DFT results

r2SCAN meta-GGA gives MgCdPb2O4 (space group Pm) an electron band mass of 0.59 m0.
DFT-LDA predicts that PbSiN₂ (space group P3m1) (+1% biaxial strain in the (0001) plane, other dimensions held) (remark: doubtful) has an electron band mass of 0.60 m0.
DFT (PBE) predicts that BaSrTi2O6 (space group P4/mmm) has an electron band mass of 0.60 m0.
mBJ gives In₂AlP₂As (space group Imm2) (on the lattice of In2GaP2As) an electron band mass of 0.14 m0.
DFT (PBEsol) predicts that TlLiNiF₄ (space group I4mm) (remark: doubtful) has an electron band mass of 1.49 m0.
PBE+D3(BJ) gives SrCa₃Zn₂As₄ (space group Amm2) (remark: doubtful: the gap is so narrow that the bands may be inverted) an electron band mass of 0.61 m0.
DFT (PBEsol) gives NaLiNb2O6 (space group R3) (+2% biaxial strain in the (0001) plane, other dimensions held) an electron band mass of 1.12 m0.
r2SCAN meta-GGA gives Sn₂GeSi₅ (space group Cmm2) an electron band mass of 0.32 m0.